Simulation summary

tetragonal ordered Sr0.5Ca0.5F2 (No. 123), -1% (001) biaxial strain by PBEsol (remark: doubtful) → hole mass (harmonic mean over directions) 2.256 m_e
Sr2Au2PAs (P-6m2), +1.2% uniaxial strain along [11-20] by PBEsol+D3 → energy relative to the unstrained cell 1.325 meV/atom, uniaxial stress, positive in tension 1.529 GPa